Simulation summary

MeOH adsorbed on fluorinated wurtzite ZnO(0001), with 5.6 bridging F per nm², coverage 0.92 per nm², intact / r2SCAN+rVV10 (remark: the slab has an unscreened polarization field; a bond of the surface opens) / shortest bond from adsorbate O to surface Zn 2.01 Å / shortest hydrogen bond (O-H···F, from the adsorbate's H to the acceptor) 1.45 Å / largest change in O-H bond length on adsorption 0.064 Å / largest change in C-O bond length on adsorption 0.013 Å / largest change in C-H bond length on adsorption -0.005 Å